Compound; Case; Functional; Remark; Initial-state ΔBE(In 1s) vs. the In mean in the defect-free film [eV]; In 1s binding energy shift in the initial-state approximation, relative to the same atom without the defect [eV]
amorphous InGaZnO4 of low density (5.24 g/cm³); "In atom (bonded to 6 O; to 5 O without the defect; 2.78 Å from the defect) at interstitial H (charge -1; as a hydroxyl; nearest metals Ga at 2.5 Å, In at 2.6 Å, In at 2.8 Å, In at 2.8 Å and In at 3.1 Å)"; r2SCAN; "not checked against measurements; a learned potential made the glass; metals trap two of the electrons, and in HSE06 such forms are almost never as stable as charge +1; without the cell's charged background, about 0.2 eV higher per unit of positive charge; with the core hole its sign may differ"; -0.35; 0.16